Computed values

- copper rhodium oxide (Cu5Rh3O8) in R-3m: r²SCAN (remark: the magnetic order is undecided) largest atom-resolved magnetic moment 0.83 μB, spontaneous magnetization 0.13 T, modulus of the electron spin polarization P(E_F) 69 %, FM stabilisation energy against the most favourable competing order -7 meV per magnetic atom
- manganese iron oxide (MnFeO4) in Cmmm: r²SCAN (remark: the magnetic order is undecided) largest atom-resolved magnetic moment 2.46 μB, spontaneous magnetization 0.22 T, modulus of the electron spin polarization P(E_F) 93 %, FM stabilisation energy against the most favourable competing order -144 meV per magnetic atom
- silver palladium zirconium fluoride (AgPdZr2F11) in C2/m: r²SCAN largest atom-resolved magnetic moment 1.47 μB, spontaneous magnetization 0.00 T, FM stabilisation energy against the most favourable competing order -4 meV per magnetic atom
- potassium calcium manganese oxide (KCaMnO4) in Fdd2: r2SCAN+U (remark: the magnetic order is undecided) largest atom-resolved magnetic moment 1.55 μB, spontaneous magnetization 0.22 T, FM stabilisation energy against the most favourable competing order 0.0 meV per magnetic atom
- Ba2Ce2Mg2N5 in P-3m1: r²SCAN (remark: the magnetic order is undecided) largest atom-resolved magnetic moment 0.32 μB, spontaneous magnetization 0.05 T, modulus of the electron spin polarization P(E_F) 75 %, FM stabilisation energy against the most favourable competing order 0.0 meV per magnetic atom
- rubidium copper magnesium fluoride (Rb2CuMgF6) in Pmmm: r²SCAN largest atom-resolved magnetic moment 0.81 μB, spontaneous magnetization 0.09 T, FM stabilisation energy against the most favourable competing order 2 meV per magnetic atom
- potassium iron oxide (K2FeO3) in C2/c: r2SCAN+U largest atom-resolved magnetic moment 3.12 μB, spontaneous magnetization 0.00 T, FM stabilisation energy against the most favourable competing order -50 meV per magnetic atom
- cobalt dioxide (CoO2) in Cmcm: r2SCAN+U largest atom-resolved magnetic moment 2.76 μB, spontaneous magnetization 0.00 T